Calculated properties

harmonic transition-state theory on RPBE//rev-vdW-DF2 run on decomposition of surface-bound HCOOH to surface-bound HCOO and H on Ir(211) with 1.8 coadsorbed CH2CHCH2 per nm², simulation cell of 1.09 nm² in the surface plane (remark: the barrier may be too low, as DFT didn't follow the whole path) finished: log10 of the forward rate constant in s⁻¹ at 200 °C = 13.0, log10 of the forward rate constant in s⁻¹ at 300 °C = 13.1, log10 of the forward rate constant in s⁻¹ at 400 °C = 13.1, common logarithm of the rate constant of the back reaction in s⁻¹ per site, at 300 °C and unit coverages = 2.4
harmonic transition-state theory on RPBE//rev-vdW-DF2 run on reaction Ru(C6H6)(chd)* → Ru(chd)* + C6H6* on Ru(10-15) precovered with 5.9 CO per nm², 1.69 nm² cell, chd: 1,3-cyclohexadiene (remark: the barrier may be too high, as the path starts above the reactants' lowest state; any barrier to entering the layer is left out; may be too fast, as any rise to the separated fragments isn't counted) finished: log10(s_r) at 300 °C, with s_r the reactive sticking coefficient without blocking by the layer = -9.8
r²SCAN+rVV10 run on amorphous SiOCN with 11% H (modelled as Si40O40N18C10H14), reaction Si-C + CH3OH → Si-OCH3 + H-C of one molecule with one Si-C bond, at one 1.84 Å bond picked as typical, with the attacked Si bonded to 1 O and 3 C, and the leaving C to 2 H and 2 Si at angles of 105°, 109° and 114° to the bond (remark: barely checked against measurements; the glass is a bond-switching model; probably about 0.2 eV too low, to judge by coupled cluster on molecules) finished: saddle-point energy (isolated molecule + pristine glass taken as zero) = 2.64 eV, ΔE‡ relative to the molecule's lowest minimum beside the bond = 3.45 eV
ωB97M-V//r²SCAN+rVV10 run on β-PbF2(111) slab, reaction PbBr* + F* + SiBr4(g) → PbBr2* + SiFBr3(g) at a top Pb atom (originally bonded to 7 F), lateral cell area of 1.35 nm² (remark: not checked against measurements; may include a rearrangement of the surface) finished: reaction energy of ligand uptake = -1.20 eV
r²SCAN on r²SCAN+rVV10 geometries run on bare hexagonal La2O3(0001), F atom (in F5Mo; bonded to Mo, and to 2 La of the surface; F-Mo 2.07 Å, F-surface La 2.70 to 2.71 Å) of reacted MoF6 (split into F5MoO (with O from the slab, on La) and F (on La)), coverage 0.83 per nm² (remark: other products may be lower; a little less sure, as it converged slowly) finished: final-state partial charge on F from Bader analysis, including the charge of the core hole = -0.03 e, adsorbate Bader electron gain in the core-hole state (overstates charge transfer) = 0.30
HSE06 run on hafnium oxide (Pca21, No. 29), pair made of substitutional F on the O site and substitutional Al on the Hf site, charge +1, spin 1/2, on the O site with 3 Hf at a mean 2.10 Å, about C1 symmetry, nucleus: Hf with 7 O at 2.08 to 2.24 Å, 3.6 Å from the atom with the most spin (remark: a lower, rearranged state exists; the electron may be partly the host's own) finished: Voronoi spin population of the atom = -0.002 electrons, d-projected spin magnetization within the atom's PAW sphere = -0.002 electrons
B3LYP-D4/C-PCM with no outer waters run on water-solvated [AuBr(H2O)] complex, linear singlet complex finished: Au–Br bond distance = 2.405 Å, gold–water bond length = 2.135 Å
r²SCAN run on amorphous indium-zinc oxide (1:3 In:Zn), O atom (bonded to 1 In and 3 Zn; 3.71 Å from the defect) at interstitial H (charge -1; as a hydroxyl; nearest metals Zn at 2.3 Å, Zn at 2.5 Å, Zn at 2.7 Å, In at 2.7 Å and In at 2.7 Å) (remark: such values missed their lab check; a learned potential made the glass; it may ionize in a larger cell; metals trap two of the electrons, and in HSE06 such forms are almost never as stable as charge +1) finished: ¹⁷O quadrupolar coupling constant C_Q = 1.35 MHz, EFG asymmetry parameter η = 0.51
optB88-vdW//rev-vdW-DF2 run on reaction Mo(acac)3* + O* → Mo(CH3C(O)CC(CH3)O)(acac)2* + OH* on Mo(110) precovered with 6.8 O per nm², 1.75 nm² cell, acac: acetylacetonate (remark: the same calculation in rev-vdW-DF2 missed its lab check on clean surfaces' barriers; close to its periodic image, so may depend on the cell's size; the clean surface's cell may differ in width) finished: difference in gas-referenced transition-state energy between the covered and clean surfaces (covered − clean) = 2.40 eV
HISS run on Cl-for-O substitution in amorphous In-Ga oxide with 1 In to every 2 Ga, where the host O had one 1.83 Å bond to Ga and two bonds to In of 2.06 and 2.15 Å (remark: a learned potential made the glass; not checked against measurements; one site in one model) finished: Fermi level, counted upwards from the conduction band minimum, at which the ion takes two electrons and parts into a neutral O vacancy and a distant ion (charge +1) = -0.02 eV
G0W0@r²SCAN + r²SCAN relaxation energies run on Al8SbAs7 (F-43m, No. 216), substitutional Nb on the Al site, ordered alloy, 16e site, 4 As neighbours at a mean 2.48 Å (remark: less sure for a partly filled d or f shell; a charge may not be stable; not converged with the cell's size; not checked against measurements) finished: E(2+/+) - E_VBM = 0.22 eV
B3LYP-D4/C-PCM run on second transition state in the aqueous cleavage of the B-O bond of B(OH)2-OSi(OH)3 (a cluster model of borosilicate glass) by HF2⁻, 1 further explicit water, etchant at 1 mol/L, associative path; at this point: B-O breaks and H transfer finished: B-O bond distance (bond to the leaving group) = 1.990 Å, absolute value of the imaginary frequency = 235 cm-1
r²SCAN run on C-type scandium oxide, pair made of a H interstitial defect and substitutional Mg on the Sc site, charge 0, C1 symmetry, local vibrational mode: the highest of 3, mainly a stretch of O-H (remark: rough, as the stretch pulls hard on its neighbours) finished: ν_harm = 2828 cm-1, ω_harm (defect H → D) = 2068 cm-1, harmonic wavenumber after ¹⁶O → ¹⁸O isotopic substitution of one oxygen atom 1.01 Å from the defect's hydrogen = 2818 cm-1
HSE06 run on aluminum nitride, pair made of substitutional Ti on the Al site and substitutional Sc on the Al site, charge -1, spin 1, about Cs symmetry, nucleus: Al with 4 N at 1.84 to 1.90 Å, 3.16 Å from the atom with the most spin, mean of 2 alike finished: aluminum-27 nuclear quadrupole coupling eQV_zz/h = -3.58 MHz, EFG asymmetry parameter η = 0.57, Voronoi spin population of the atom = 0.006 electrons, integrated s spin density inside the atomic PAW sphere = 0.001 electrons, spin-up minus spin-down p occupation in the atom's PAW sphere = 0.002 electrons
optB86b-vdW on r²SCAN geometries run on TaN (P-62m), V migration by the interstitial mechanism (remark: not checked against measurements) finished: migration barrier within the (001) plane = 1.25 eV, activation energy for migration in three dimensions = 1.47 eV
HSE06 + one-dimensional multiphonon theory run on HfZrO4 (Pc), S on O's site, on the O site with 2 Hf + 1 Zr neighbours at a mean 2.11 Å, net spin 0 μB at charge +2 and 1 μB at charge +1, in a metastable form at charge +1 (remark: a lower electronic state was found; one charge is never the lowest (negative U); the carrier changes its orbital on the way; one vibration describes it poorly; from an extrapolated curve; other routes probably dominate; such values missed their lab check badly, and real capture can be far faster) finished: σ_n (direct multiphonon, 300 K, q = +2) = 6.9e-15 cm², σ_n (direct multiphonon, 150 K, q = +2) = 1.4e-14 cm², σ_n (direct multiphonon, 450 K, q = +2) = 4.6e-15 cm², C_n (300 K, direct multiphonon capture, defect charge q = +2 before capture) = 6e-08 cm³/s, thermal activation energy of σ_n near 300 K, electron capture at q = +2 = -0.03 eV